Computed values

r2SCAN run on Lu12Ni2Tl3 (space group I4/mmm) finished: energy of formation = -0.28 eV/atom